formula  symmetry  theory  result
Co2TiSn  P63/mmc  r2SCAN  imaginary dielectric function ε2 (interband only) at 0.5 eV 6.5; imaginary dielectric function ε2 (interband only) at 0.75 eV 7.2; imaginary dielectric function ε2 (interband only) at 1 eV 27; imaginary dielectric function ε2 (interband only) at 1.25 eV 28; imaginary dielectric function ε2 (interband only) at 1.5 eV 33; imaginary dielectric function ε2 (interband only) at 2 eV 26
Sc4MgRh3  P4/mmm, no. 123  r2SCAN  imaginary dielectric function ε2 (interband only) at 3 eV 12; imaginary dielectric function ε2 (interband only) at 5 eV 9.9
PdCu4Zn15  P4/mmm, no. 123  r2SCAN  imaginary dielectric function ε2 (interband only) at 3 eV 9.4; imaginary dielectric function ε2 (interband only) at 5 eV 5.7
Pt3AgB  R-3m  r2SCAN  imaginary dielectric function ε2 (interband only) at 0.5 eV 46; imaginary dielectric function ε2 (interband only) at 0.75 eV 44; imaginary dielectric function ε2 (interband only) at 1 eV 44; imaginary dielectric function ε2 (interband only) at 1.25 eV 36; imaginary dielectric function ε2 (interband only) at 1.5 eV 26; imaginary dielectric function ε2 (interband only) at 2 eV 14